First-principles data

compound; space group; functional; result
zinc indium fluoride (ZnInF3); Pm-3m; r2SCAN; "average on-site force constant of Zn 139 N/m; average on-site force constant of In 33 N/m; average on-site force constant of F 63 N/m"
strontium vanadium fluoride (SrVF6); P-1; r2SCAN+U; "average on-site force constant of Sr 67 N/m; average on-site force constant of V 562 N/m; average on-site force constant of F 132 N/m"
thallium nickel selenide (Tl2Ni3Se4); Fmmm; r2SCAN; "average on-site force constant of Tl 15 N/m; average on-site force constant of Ni 148 N/m; average on-site force constant of Se 127 N/m"
KVOF3; Pnma; r2SCAN+U; "average on-site force constant of K 40 N/m; average on-site force constant of V 569 N/m; average on-site force constant of O 285 N/m; average on-site force constant of F 126 N/m"
Ni2Si (dinickel silicide); Pnma; r2SCAN; "average on-site force constant of Ni 160 N/m; average on-site force constant of Si 184 N/m"
Ga2Se2S; I41md; r2SCAN+rVV10; "average on-site force constant of Ga 171 N/m; average on-site force constant of Se 143 N/m; average on-site force constant of S 128 N/m"
double perovskite Sm2NiMnO6; -; r2SCAN+U; "average on-site force constant of Sm 214 N/m; average on-site force constant of Ni 221 N/m; average on-site force constant of Mn 462 N/m; average on-site force constant of O 191 N/m"
HfZr2Pt4Sb4; I-42m; r2SCAN; "average on-site force constant of Hf 217 N/m; average on-site force constant of Zr 206 N/m; average on-site force constant of Pt 174 N/m; average on-site force constant of Sb 158 N/m"
Bi2OSe2; P4/nmm; r2SCAN+rVV10; "average on-site force constant of Bi 106 N/m; average on-site force constant of O 106 N/m; average on-site force constant of Se 76 N/m"
bismuth zinc scandium oxide (BiZn2ScO6); R3; r2SCAN; "average on-site force constant of Bi 466 N/m; average on-site force constant of Zn 137 N/m; average on-site force constant of Sc 221 N/m; average on-site force constant of O 181 N/m"
Ag6SnF12; R-3; r2SCAN; "average on-site force constant of Ag 94 N/m; average on-site force constant of Sn 527 N/m; average on-site force constant of F 81 N/m"
A-site-ordered perovskite YCu3Co4O12; -; r2SCAN+U; "average on-site force constant of Y 170 N/m; average on-site force constant of Cu 397 N/m; average on-site force constant of Co 447 N/m; average on-site force constant of O 273 N/m"
intermetallic NdZn5; P6/mmm; r2SCAN; "average on-site force constant of Nd 97 N/m; average on-site force constant of Zn 82 N/m"
Rb2AgCdBr5; Cmc21; r2SCAN+rVV10; "average on-site force constant of Rb 33 N/m; average on-site force constant of Ag 50 N/m; average on-site force constant of Cd 63 N/m; average on-site force constant of Br 50 N/m"
barium manganese titanium oxide (Ba2MnTiO6); R-3m; r2SCAN+U; "average on-site force constant of Ba 111 N/m; average on-site force constant of Mn 422 N/m; average on-site force constant of Ti 321 N/m; average on-site force constant of O 175 N/m"
barium strontium niobium oxide (Ba3SrNb2O9); P63/m; r2SCAN; "average on-site force constant of Ba 89 N/m; average on-site force constant of Sr 154 N/m; average on-site force constant of Nb 531 N/m; average on-site force constant of O 172 N/m"